First-principles data

When Sr2TbCu2GaO7 (Ima2) (at 300 K) is calculated with DFT (r2SCAN), the lattice thermal conductivity along the a axis within a single 100 nm grain is 1.6 W m⁻¹ K⁻¹, the κ$_{L}$ ∥ b (within one 100 nm grain) is 2.9 W m⁻¹ K⁻¹ and the grain-interior phonon thermal conductivity parallel to c at 100 nm grain size is 3.4 W m⁻¹ K⁻¹.
We ran DFT (r2SCAN) on the tin niobium oxide SnNbO$_{4}$ (Cm) (remark: signs depend on the cell's orientation) and found that its piezoelectric strain coefficient d$_{31}$ is 8.0 pC/N, its piezoelectric strain coefficient d$_{32}$ is -10.4 pC/N, its piezoelectric strain coefficient d$_{33}$ is 2.9 pC/N and its piezoelectric strain coefficient d$_{35}$ is 8.2 pC/N.
When electrons in Ca4PNSe (Cmcm) is calculated with r²SCAN with spin–orbit coupling, the S (300 K, doping 1e+18 cm⁻³) is -392 μV K⁻¹, the S (300 K, doping 1e+19 cm⁻³) is -203 μV K⁻¹ and the S (300 K, doping 1e+20 cm⁻³) is -64 μV K⁻¹.
When the barium copper oxide Ba$_{4}$Cu$_{2}$O$_{7}$ (P2$_{1}$/c) (evaluated at temperature T = 300 K) is calculated with DFT (r2SCAN), the upper cut-off frequency enclosing 50% of the integrated spectral thermal conductivity κ(ω) is 43 cm^-1 and the upper cut-off frequency enclosing 90% of the integrated spectral thermal conductivity κ(ω) is 104 cm^-1.